Simulation summary

| compound | symmetry | case | theory | result |
|---|---|---|---|---|
| Mn$_{2}$Pd$_{3}$Cu | P4/mmm, #123 | - | WC | density of states within about 0.4 eV of the Fermi energy 0.434 states/eV per atom; largest single-site spin moment (m$_{max}$) 3.838 μB |
| Y$_{3}$AgAuIn | I4/mmm, #139 | - | SOGGA | density of states within about 0.4 eV of the Fermi energy 0.755 states/eV per atom; E$_{mix}$ (ref. Y$_{3}$Ag$_{2}$In and Y$_{3}$Au$_{2}$In, both P4/mmm) -3.211 meV per atom |
| CrIr3 | R-3m | - | DFT (PBEsol) | density of states within about 0.4 eV of the Fermi energy 0.749 states/eV per atom; spin polarisation in the vicinity of the Fermi level 35.37 %; highest phonon frequency at q = 0 for the cell used in the calculation 245.2 cm⁻¹ |
| CaMgAg2 | C2/m | - | DFT (LDA) | density of states within about 0.4 eV of the Fermi energy 0.478 states/eV per atom |
| MoNi$_{5}$ | P-1, #2 | - | DFT (LDA) | density of states within about 0.4 eV of the Fermi energy 1.030 states/eV per atom |
| Hf$_{5}$S$_{3}$Se$_{5}$Te$_{2}$ | P3m1, #156 | - | DFT (LDA) | density of states within about 0.4 eV of the Fermi energy 0.204 states/eV per atom |
| TaCr$_{2}$S$_{6}$ | C2/m, #12 | - | r2SCAN-L | density of states within about 0.4 eV of the Fermi energy 0.468 states/eV per atom; spin polarisation in the vicinity of the Fermi level 73.12 %; largest single-site spin moment (m$_{max}$) 2.684 μB |
| SnSO | P21212 | - | SCAN+rVV10 | density of states within about 0.4 eV of the Fermi energy 0.063 states/eV per atom |
| Pt$_{6}$ZnGa | Cmmm, #65 | - | LDA (VWN) | density of states within about 0.4 eV of the Fermi energy 0.935 states/eV per atom |
| Ta$_{2}$WSnS$_{8}$ | P3m1, #156 | - | vdW-DF3-opt2 | density of states within about 0.4 eV of the Fermi energy 0.389 states/eV per atom |
| Hf$_{2}$Zr$_{4}$Ga$_{3}$N$_{3}$ | P1, #1 | - | DFT (LDA) | density of states within about 0.4 eV of the Fermi energy 0.378 states/eV per atom |
| MgMoSe$_{4}$ | P2/c, #13 | - | LDA+SOC | density of states within about 0.4 eV of the Fermi energy 0.465 states/eV per atom |
| Mg$_{3}$Pd$_{6}$Ag$_{2}$Au | C2/m, #12 | - | MVS | density of states within about 0.4 eV of the Fermi energy 0.295 states/eV per atom |
| In2AsSb | C2/m | - | HISS | density of states within about 0.4 eV of the Fermi energy 0.385 states/eV per atom |
| Ti$_{2}$SiGe | Pm, #6 | - | MS-PBEl | density of states within about 0.4 eV of the Fermi energy 0.460 states/eV per atom |
| Nb4V3WAl4 | P2/m | - | DFT (PBEsol) | density of states within about 0.4 eV of the Fermi energy 0.827 states/eV per atom; Hill-averaged shear modulus G$_{H}$ 86.35 GPa; Hill Young's modulus E$_{H}$ 223.1 GPa; highest phonon frequency at q = 0 for the cell used in the calculation 513.2 cm⁻¹; E$_{mix}$ (ref. NbVAl and NbWAl, both Imma) -6.483 meV per atom; Poisson's ratio from the Hill-averaged bulk and shear moduli 0.292 |
| Pd6CuAu2Zn3 | Cmmm | - | AM05 | density of states within about 0.4 eV of the Fermi energy 0.306 states/eV per atom |
| In3Ga3As4Bi2 | P3m1 | - | DFT (PBEsol) | density of states within about 0.4 eV of the Fermi energy 0.133 states/eV per atom; Hill-averaged shear modulus G$_{H}$ 21.72 GPa; Hill Young's modulus E$_{H}$ 56.97 GPa; second-order elastic constant C$_{11}$ 82.49 GPa; second-order elastic constant C$_{12}$ 35.57 GPa; second-order elastic constant C$_{13}$ 31.92 GPa |
| Ta2WAl9 | Fmmm | - | DFT (LDA) | density of states within about 0.4 eV of the Fermi energy 0.332 states/eV per atom |
| MoIr3Al2 | P4/mmm | - | optPBE-vdW | density of states within about 0.4 eV of the Fermi energy 0.359 states/eV per atom |
| La2Pt2Cd | C2/m | - | SG4 | density of states within about 0.4 eV of the Fermi energy 0.644 states/eV per atom |
| Ir3Si | I4/mcm | - | DFT (PBEsol) | density of states within about 0.4 eV of the Fermi energy 0.584 states/eV per atom |
| Ti$_{3}$Pb | Cmcm, #63 | - | r2SCAN+SOC | density of states within about 0.4 eV of the Fermi energy 1.125 states/eV per atom |
| Ta$_{2}$TiAlN$_{2}$ | P4/nmm, #129 | - | DFT (r2SCAN) | density of states within about 0.4 eV of the Fermi energy 0.516 states/eV per atom |
| TaTiVN$_{3}$ | P3, #143 | - | HISS+SOC | density of states within about 0.4 eV of the Fermi energy 0.190 states/eV per atom |
| TiNbAl2 | Pmn21 | - | hybrid DFT (HSE06) | density of states within about 0.4 eV of the Fermi energy 0.465 states/eV per atom; Hill-averaged shear modulus G$_{H}$ 83.98 GPa; Hill Young's modulus E$_{H}$ 210.4 GPa; highest phonon frequency at q = 0 for the cell used in the calculation 375.1 cm⁻¹; E$_{mix}$ (ref. TiAl and NbAl, both Pnma) -11.82 meV per atom; Poisson's ratio from the Hill-averaged bulk and shear moduli 0.253 |
| Ba4Cd | P-1 | - | DFT (r2SCAN) | density of states within about 0.4 eV of the Fermi energy 1.207 states/eV per atom; highest phonon frequency at q = 0 for the cell used in the calculation 86.70 cm⁻¹ |
| HfZr$_{3}$Pb$_{8}$ | Cm, #8 | - | DFT (PBEsol) | density of states within about 0.4 eV of the Fermi energy 0.446 states/eV per atom; highest phonon frequency at q = 0 for the cell used in the calculation 158.8 cm⁻¹; E$_{mix}$ (ref. ZrPb$_{2}$ and HfPb$_{2}$, both Cmcm) 0.140 meV per atom |
| Fe$_{6}$Co$_{4}$NiPt | C2/m, #12 | - | DFT (PBEsol) | density of states within about 0.4 eV of the Fermi energy 0.981 states/eV per atom; spin polarisation in the vicinity of the Fermi level -60.81 %; Hill-averaged shear modulus G$_{H}$ 50.92 GPa; Hill Young's modulus E$_{H}$ 140.9 GPa; largest single-site spin moment (m$_{max}$) 2.762 μB; Poisson's ratio from the Hill-averaged bulk and shear moduli 0.383 |
| Sr$_{4}$IrRu | P4/mmm, #123 | - | hybrid DFT (HSE06) | density of states within about 0.4 eV of the Fermi energy 0.555 states/eV per atom; highest phonon frequency at q = 0 for the cell used in the calculation 158.2 cm⁻¹ |
| TiIrSi | Pnma, #62 | - | DFT (LDA) | density of states within about 0.4 eV of the Fermi energy 0.636 states/eV per atom |
| Nb4S3Se5 | P3m1 | +1.2% uniaxial strain along [1-100] | HSE06+D3(BJ) | density of states within about 0.4 eV of the Fermi energy 0.607 states/eV per atom; strain energy 1.497 meV per atom; uniaxial stress (tension positive) 1.963 GPa |